Calculated properties

BaB3C2N in C2 / SCAN / mass density: 3.71 g cm⁻³
Zr2MoO6 in P-1 / r²SCAN+U / mass density: 6.08 g cm⁻³ / energy above the convex hull of competing phases: 74 meV per atom